First-principles data

[transition-state theory on optB88-vdW//r2SCAN+rVV10] Cu₂O(100) with 5.6 bridging OH/nm² (model of native copper oxide), tetrakis(dimethylamido)hafnium adsorbed on a full inhibitor layer of 3-hexyne (bound by hexyne + H* → C6H11*; 2.8 per nm²), less one molecule per cell,, supercell area of 1.43 nm² (remark: not checked against measurements; with estimated vibrations): Arrhenius activation energy of molecular desorption (250 °C) = 0.95 eV, log10 of the rate constant of molecular desorption in s⁻¹ (150 °C) = 7.7, log10 of the rate constant of molecular desorption in s⁻¹ (250 °C) = 9.9, log10 of the rate constant of molecular desorption in s⁻¹ (350 °C) = 11.4
[transition-state theory on optB88-vdW//r2SCAN+rVV10] clean tungsten (110) surface, (cyclopentadienyl)tris(dimethylamido)hafnium adsorbed on a full inhibitor layer of bis(dimethylamino)dimethylsilane (bound by SiMe2(NMe2)2 → SiC4H12N* + C2H6N*; 1.3 per nm²), less one molecule per cell,, supercell area of 1.48 nm² (remark: not checked against measurements; with estimated vibrations): Arrhenius activation energy of molecular desorption (250 °C) = 1.87 eV, log10 of the rate constant of molecular desorption in s⁻¹ (150 °C) = 1.8, log10 of the rate constant of molecular desorption in s⁻¹ (250 °C) = 6.0, log10 of the rate constant of molecular desorption in s⁻¹ (350 °C) = 8.9
[transition-state theory on r2SCAN+rVV10] bare Cu(111), MoCl5 adsorbed on a full inhibitor layer of 3-hexyne (bound by hexyne → C6H9* + ½ H2; 2.7 per nm²), less one molecule per cell,, 1.48 nm² cell (remark: not checked against measurements; the inhibitors move aside, over an unknown barrier; with estimated vibrations): Arrhenius activation energy of molecular desorption (400 °C) = 3.65 eV, log10 of the prefactor of molecular desorption in s⁻¹ (400 °C) = 17.7, log10 of the rate constant of molecular desorption in s⁻¹ (250 °C) = -17.5, log10 of the rate constant of molecular desorption in s⁻¹ (400 °C) = -9.6, log10 of the rate constant of molecular desorption in s⁻¹ (550 °C) = -4.7
[transition-state theory on optB88-vdW//r2SCAN+rVV10] clean molybdenum (110) surface, HCOOH adsorbed, supercell area of 1.12 nm² (remark: not checked against measurements): Arrhenius activation energy of molecular desorption (250 °C) = 1.67 eV, log10 of the rate constant of molecular desorption in s⁻¹ (150 °C) = -1.8, log10 of the rate constant of molecular desorption in s⁻¹ (250 °C) = 2.1, log10 of the rate constant of molecular desorption in s⁻¹ (350 °C) = 4.6, log10 of the rate constant of molecular desorption in s⁻¹ (450 °C) = 6.4
[transition-state theory on rev-vdW-DF2//r2SCAN+rVV10] clean cobalt (0001) surface, H2O adsorbed on a full inhibitor layer of bis(dimethylamino)dimethylsilane (bound by SiMe2(NMe2)2 → SiC6H17N2* + ½ H2; 0.7 per nm²), supercell area of 1.47 nm² (remark: r2SCAN+rVV10 missed its lab check on layers' densities and losses): Arrhenius activation energy of molecular desorption (250 °C) = 0.29 eV, log10 of the rate constant of molecular desorption in s⁻¹ (150 °C) = 11.5, log10 of the rate constant of molecular desorption in s⁻¹ (250 °C) = 12.2, log10 of the rate constant of molecular desorption in s⁻¹ (350 °C) = 12.6, log10 of the rate constant of molecular desorption in s⁻¹ (450 °C) = 12.9
[transition-state theory on r2SCAN+rVV10] hydroxylated monoclinic ZrO₂(1̄11) facet bearing 4.5 bridging OH groups per square nanometer, tetrakis(dimethylamido)zirconium adsorbed on a full inhibitor layer of acetic acid (bound by AcOH + OH* → C2H3O2* + H2O; 4.5 per nm²), less one molecule per cell,, supercell area of 1.33 nm² (remark: not checked against measurements; with estimated vibrations): Arrhenius activation energy of molecular desorption (250 °C) = 1.08 eV, log10 of the prefactor of molecular desorption in s⁻¹ (250 °C) = 22.3, log10 of the rate constant of molecular desorption in s⁻¹ (150 °C) = 9.4, log10 of the rate constant of molecular desorption in s⁻¹ (250 °C) = 11.9
[transition-state theory on r2SCAN+rVV10] clean ruthenium (0001) surface, (cyclopentadienyl)tris(dimethylamido)hafnium adsorbed on a full inhibitor layer of iodoethane (bound by EtI → C2H4* + I* + ½ H2; 2.5 per nm²), less one molecule per cell,, supercell area of 1.57 nm² (remark: not checked against measurements; with estimated vibrations): Arrhenius activation energy of molecular desorption (250 °C) = 2.26 eV, log10 of the prefactor of molecular desorption in s⁻¹ (250 °C) = 23.9, log10 of the rate constant of molecular desorption in s⁻¹ (150 °C) = -3.1, log10 of the rate constant of molecular desorption in s⁻¹ (250 °C) = 2.1, log10 of the rate constant of molecular desorption in s⁻¹ (350 °C) = 5.5
[transition-state theory on r2SCAN+rVV10] pristine TiN(100), Si2Cl6 adsorbed, supercell area of 1.16 nm² (remark: not checked against measurements; the adsorbed molecule has a nearly broken bond): Arrhenius activation energy of molecular desorption (250 °C) = 2.99 eV, log10 of the prefactor of molecular desorption in s⁻¹ (250 °C) = 17.8, log10 of the rate constant of molecular desorption in s⁻¹ (150 °C) = -17.8, log10 of the rate constant of molecular desorption in s⁻¹ (250 °C) = -11.0, log10 of the rate constant of molecular desorption in s⁻¹ (350 °C) = -6.4, log10 of the rate constant of molecular desorption in s⁻¹ (450 °C) = -3.1
[transition-state theory on HSE06-D3(BJ)//r2SCAN+rVV10] a-SiO₂ (4.1 OH/nm²), RuO4 adsorbed, supercell area of 1.45 nm² (remark: not checked against measurements; one patch of a glass that a learned potential made; the slab has a lower form): Arrhenius activation energy of molecular desorption (250 °C) = 0.58 eV, log10 of the rate constant of molecular desorption in s⁻¹ (150 °C) = 8.2, log10 of the rate constant of molecular desorption in s⁻¹ (250 °C) = 9.6, log10 of the rate constant of molecular desorption in s⁻¹ (350 °C) = 10.5, log10 of the rate constant of molecular desorption in s⁻¹ (450 °C) = 11.1
[transition-state theory on rev-vdW-DF2//r2SCAN+rVV10] clean p(2×2)-reconstructed Si₀.₅Ge₀.₅(100) surface with asymmetric dimers, Si2H6 adsorbed, supercell area of 1.22 nm² (remark: not checked against measurements; one random arrangement of the alloy): Arrhenius activation energy of molecular desorption (250 °C) = 0.44 eV, log10 of the rate constant of molecular desorption in s⁻¹ (150 °C) = 10.6, log10 of the rate constant of molecular desorption in s⁻¹ (250 °C) = 11.6, log10 of the rate constant of molecular desorption in s⁻¹ (350 °C) = 12.3, log10 of the rate constant of molecular desorption in s⁻¹ (450 °C) = 12.7
[transition-state theory on optB88-vdW//r2SCAN+rVV10] Si(100)-(2×1), with one H on each dimer atom, tetrakis(dimethylamido)hafnium adsorbed on a full inhibitor layer of butylphosphonic acid (bound by BuPO3H2 + H* → PC4H10O3* + H2; 5.1 per nm²), 1.18 nm² cell (remark: not checked against measurements; with estimated vibrations): Arrhenius activation energy of molecular desorption (250 °C) = 0.98 eV, log10 of the rate constant of molecular desorption in s⁻¹ (150 °C) = 7.4, log10 of the rate constant of molecular desorption in s⁻¹ (250 °C) = 9.6, log10 of the rate constant of molecular desorption in s⁻¹ (350 °C) = 11.1
[transition-state theory on r2SCAN+rVV10] AlN(0001), with NH2 on three in four of the top Al atoms and NH3 on the rest, dichlorobis(cyclopentadienyl)hafnium adsorbed, 1.00 nm² cell (remark: not checked against measurements; the polar slab has an unscreened field): Arrhenius activation energy of molecular desorption (250 °C) = 0.64 eV, log10 of the prefactor of molecular desorption in s⁻¹ (250 °C) = 17.5, log10 of the rate constant of molecular desorption in s⁻¹ (150 °C) = 9.9, log10 of the rate constant of molecular desorption in s⁻¹ (250 °C) = 11.3, log10 of the rate constant of molecular desorption in s⁻¹ (350 °C) = 12.3, log10 of the rate constant of molecular desorption in s⁻¹ (450 °C) = 13.0
[transition-state theory on ωB97M-V//r2SCAN+rVV10] amorphous Al2O3 with 7.2 OH per nm², benzoic acid adsorbed, 1.11 nm² cell (remark: not checked against measurements; includes a surface proton's move; one patch of a glass that a learned potential made; the slab has a lower form): Arrhenius activation energy of molecular desorption (250 °C) = 1.56 eV, log10 of the rate constant of molecular desorption in s⁻¹ (150 °C) = 0.4, log10 of the rate constant of molecular desorption in s⁻¹ (250 °C) = 3.9, log10 of the rate constant of molecular desorption in s⁻¹ (350 °C) = 6.3, log10 of the rate constant of molecular desorption in s⁻¹ (450 °C) = 8.1
[transition-state theory on optB88-vdW//r2SCAN+rVV10] a-HfO₂ (6.7 OH/nm²), HfCl4 adsorbed on a full inhibitor layer of (dimethylamino)trimethylsilane (bound by SiMe3(NMe2) + H* → SiC3H9* + C2H7N; 2.5 per nm²), supercell area of 1.19 nm² (remark: not checked against measurements; one patch of a glass that a learned potential made; with estimated vibrations): Arrhenius activation energy of molecular desorption (250 °C) = 1.13 eV, log10 of the rate constant of molecular desorption in s⁻¹ (150 °C) = 5.5, log10 of the rate constant of molecular desorption in s⁻¹ (250 °C) = 8.1, log10 of the rate constant of molecular desorption in s⁻¹ (350 °C) = 9.8
[transition-state theory on ωB97M-V//r2SCAN+rVV10] amorphous Si3N4 with 4.3 NH2 and 4.3 NH per nm², Mo(CO)6 adsorbed, 1.16 nm² cell (remark: not checked against measurements; one patch of a glass that a learned potential made; the slab has a lower form): Arrhenius activation energy of molecular desorption (250 °C) = 0.49 eV, log10 of the rate constant of molecular desorption in s⁻¹ (150 °C) = 10.9, log10 of the rate constant of molecular desorption in s⁻¹ (250 °C) = 12.1, log10 of the rate constant of molecular desorption in s⁻¹ (350 °C) = 12.8
[transition-state theory on HSE06-D3(BJ)//r2SCAN+rVV10] amorphous TiO2 with 4.1 OH per nm², MoO2Cl2 adsorbed on a full inhibitor layer of butanethiol (bound by BuSH + OH* → C4H9S* + H2O; 2.7 per nm²), less one molecule per cell,, 1.46 nm² cell (remark: not checked against measurements; one patch of a glass that a learned potential made; with estimated vibrations): Arrhenius activation energy of molecular desorption (400 °C) = 1.48 eV, log10 of the rate constant of molecular desorption in s⁻¹ (250 °C) = 3.6, log10 of the rate constant of molecular desorption in s⁻¹ (400 °C) = 6.8, log10 of the rate constant of molecular desorption in s⁻¹ (550 °C) = 8.8
[transition-state theory on HSE06-D3(BJ)//r2SCAN+rVV10] amorphous WO₃, OH coverage 4.1 nm⁻² (native WOx model), MoO2Cl2 adsorbed, supercell area of 1.46 nm² (remark: not checked against measurements; one patch of a glass that a learned potential made): Arrhenius activation energy of molecular desorption (250 °C) = 0.76 eV, log10 of the rate constant of molecular desorption in s⁻¹ (150 °C) = 7.9, log10 of the rate constant of molecular desorption in s⁻¹ (250 °C) = 9.6, log10 of the rate constant of molecular desorption in s⁻¹ (350 °C) = 10.8, log10 of the rate constant of molecular desorption in s⁻¹ (450 °C) = 11.6
[transition-state theory on r2SCAN+rVV10] clean iridium (111) surface, aniline adsorbed, supercell area of 1.02 nm²: Arrhenius activation energy of molecular desorption (250 °C) = 2.88 eV, log10 of the prefactor of molecular desorption in s⁻¹ (250 °C) = 20.6, log10 of the rate constant of molecular desorption in s⁻¹ (150 °C) = -13.8, log10 of the rate constant of molecular desorption in s⁻¹ (250 °C) = -7.2, log10 of the rate constant of molecular desorption in s⁻¹ (350 °C) = -2.8, log10 of the rate constant of molecular desorption in s⁻¹ (450 °C) = 0.4
[transition-state theory on r2SCAN+rVV10] clean platinum (111) surface, tricarbonyl(cycloheptatriene)molybdenum adsorbed, supercell area of 1.07 nm² (remark: a lower, reacted state exists; crowded by its periodic images; its electronic state is in doubt; the adsorbed molecule has a nearly broken bond): Arrhenius activation energy of molecular desorption (250 °C) = 4.40 eV, log10 of the prefactor of molecular desorption in s⁻¹ (250 °C) = 21.5, log10 of the rate constant of molecular desorption in s⁻¹ (150 °C) = -30.9, log10 of the rate constant of molecular desorption in s⁻¹ (250 °C) = -20.9, log10 of the rate constant of molecular desorption in s⁻¹ (350 °C) = -14.1, log10 of the rate constant of molecular desorption in s⁻¹ (450 °C) = -9.2
[transition-state theory on r2SCAN+rVV10] bare Ge(100), with buckled dimers (p(2×2)), BCl3 adsorbed, 1.28 nm² cell (remark: the adsorbed molecule has a nearly broken bond): Arrhenius activation energy of molecular desorption (250 °C) = 0.90 eV, log10 of the prefactor of molecular desorption in s⁻¹ (250 °C) = 15.8, log10 of the rate constant of molecular desorption in s⁻¹ (150 °C) = 5.1, log10 of the rate constant of molecular desorption in s⁻¹ (250 °C) = 7.2, log10 of the rate constant of molecular desorption in s⁻¹ (350 °C) = 8.6, log10 of the rate constant of molecular desorption in s⁻¹ (450 °C) = 9.5